Calculated properties

We ran r2SCAN+rVV10 with HSE06 band edges on the Ru(0001) (P6_3/mmc)/Hf2N2S(0001) (P-3m1) interface (remark: this method failed a lab check: a barrier's change between two metals on one substrate) and found that its n-type Schottky barrier height is 0.0353 eV and its p-type Schottky barrier height is 1.71 eV.
We ran r²SCAN on Np3Rb2Te6 (space group C2/m) and found that its minimal coincident interface area with diamond(001) within 2% mismatch is 196 Å².
We ran r2SCAN+rVV10 with HSE06 band edges on 1L-LaOBr/1L-ZrSeS and found that its conduction band step from the bottom layer to the top layer is 2.52 eV.
We ran r2SCAN+rVV10 on the CaF2(110) (Fm-3m)/Sb2S3(100) (Pnma) interface and found that its ideal work of separation is 0.283 J/m^2, its smallest cross-interface atomic separation is 2.81 angstrom and its interface dipole barrier is -0.507 eV.
When the AlGaAs2(112) (P-4m2) [zincblende (110)]/ErNiSb(110) (F-43m) interface is calculated with r2SCAN+rVV10, the ideal work of separation is 1.40 J/m^2, the smallest cross-interface atomic separation is 2.37 angstrom and the interface dipole barrier is 0.904 eV.
When an OsTa/a-Al2O3 stack is calculated with r²SCAN (remark: a learned potential made the glass), the work function of the separated electrode is 4.01 eV and the unrelaxed W_sep is 2.96 J/m^2.
We ran r2SCAN+rVV10 on the Pt(110) (Fm-3m)/GdTaO4(001) (P2/c) interface and found that its smallest cross-interface atomic separation is 2.03 angstrom and its interface dipole barrier is 0.491 eV.
We ran r²SCAN on ZrGe2 on InAs(001) and found that its areal energy density of the interface is 0.0519 J/m^2.